Computed values

With r2SCAN, we obtain for a (110) slab of MgV2Rh3 (space group P4/mmm) (8.0 Å film) a mean distance to the closest neighbouring atom of 2.512 Å, a slab thickness between the outermost nuclei of 6.810 Å and a minimum atomic pair distance r_min of 2.425 Å.

Calculations on a (110) slab of Ba2MgSO6 (space group Fm-3m) (5.5 Å film) with r2SCAN yield a mean distance to the closest neighbouring atom of 1.922 Å, a slab thickness between the outermost nuclei of 4.856 Å and a minimum atomic pair distance r_min of 1.541 Å.

Calculations on a (010) slab of SrSn5Te6 (space group C2/m) (6.7 Å film) with r2SCAN yield a mean distance to the closest neighbouring atom of 3.109 Å, a slab thickness between the outermost nuclei of 4.489 Å and a minimum atomic pair distance r_min of 3.083 Å.

With r2SCAN, we obtain for a (110) slab of Ta8Au (space group I4/mmm) (20.4 Å film) a mean distance to the closest neighbouring atom of 2.823 Å, a slab thickness between the outermost nuclei of 18.12 Å and a minimum atomic pair distance r_min of 2.788 Å.